Simulation summary

## Si2H6* scission to SiH3SiH2* + H* over Ni-terminated δ-phase Ni2Si (100) (lattice axes b < a < c) carrying 5.7 preadsorbed CO per nm², slab area 1.05 × 10⁻¹⁴ cm² per cell
harmonic transition-state theory on r2SCAN+rVV10//rev-vdW-DF2 results
remark: the same calculation in rev-vdW-DF2 missed its lab check on clean surfaces' barriers
base-10 logarithm of the reaction probability per incident gas molecule at 300 °C, if not blocked by the layer: 0.0

## a-Ga-Zn-O (cation ratio Ga:Zn = 1:2), O atom (bonded to 1 Ga and 3 Zn; 3.94 Å from the defect) at an O vacancy holding two H (charge +2; as one H on metal and a hydroxyl; the missing O was bonded to 1 Ga and 3 Zn; nearest metals Ga at 1.7 Å, Zn at 2.3 Å, Zn at 2.8 Å, Zn at 3.0 Å and Zn at 3.4 Å)
LAK on r2SCAN geometries results
remark: such values missed their lab check; a learned potential made the glass
¹⁷O NMR quadrupolar coupling parameter C_Q: 2.55 MHz

## Ti(NMe2)4 adsorbed on Ge(100)-(2×1), with one OH and one H on each dimer, and every OH on the same side of the row, undissociated, 0.78 molecules/nm²
rev-vdW-DF2//r2SCAN+rVV10 results
remark: not checked against measurements; at best metastable, as a reacted form is lower in r2SCAN+rVV10
adsorption energy, defined as E(adsorbate/surface) − E(surface) − E(free adsorbate): -0.86 eV

## free-standing HfO2 slab (parent phase: monoclinic P21/c, orientation: (001), cation layers: 6), 2×1 cell, bare, doped with 1 N for O and 1 F for O per 53 Å² cell, dopants in the second cation layer
r2SCAN on r2SCAN+rVV10 geometries results
remark: not checked against measurements
N dopant solution energy vs. HF and NH3 taken in and H2O expelled: 1.941 eV per N
Δ(E_vac,near − E_vac,far) on doping (faces near to and far from the dopants): -0.43 eV

## clean GaAs(001)-(2×4)β2, neutral Mg atom on Ga's site, slab model with a 2.55 nm² lateral cell
RPBE//r2SCAN+rVV10 results
remark: r2SCAN+rVV10 missed its lab check; a carrier lies partly on the slab's underside; may include the trapping of the dopant's carrier
segregation energy from layer 6 to a fourfold site in layer 2, negative if favored: 0.04 eV
sixth-to-second-layer segregation energy for the threefold site, negative if favorable: -0.01 eV
ΔE(6→4), negative when favorable: -0.11 eV

## one Nb_Ti substitutional defect at 0.2 Å depth under the TiN(100) surface
RPBE on rescaled rev-vdW-DF2 geometries results
remark: the same calculation in rev-vdW-DF2 missed its lab check on pure metals; reference state: run without spin, though it may be magnetic
ΔE_seg (this site minus the equivalent site at 4.2 Å depth): -0.21 eV

## dissociation of adsorbed SiF4 into adsorbed SiF3 and adsorbed F on the Si-terminated (011) surface of IrSi (b < a < c setting) precovered with 15.3 Si per nm², slab area 1.57 × 10⁻¹⁴ cm² per cell
RPBE//rev-vdW-DF2 results
remark: the surface itself rearranges; the layer is metastable; DFT didn't follow the whole path; the reactant is unbound in this method, so this means little
barrier height from the adsorbed reactant to the transition state: 1.03 eV

## pristine AlN(10-10), ordered monolayer of the amine C4H11N (R-NH2 → RNH2*, R = butyl), surface density 4.32 molecules per nm², 2 in each cell
BEEF-vdW on rev-vdW-DF2 geometries results
remark: this kind of calculation missed its lab check; such changes were mostly too negative; protons moved, so the layer isn't quite the equation's product
coating-induced vacuum level shift without band bending: -0.22 eV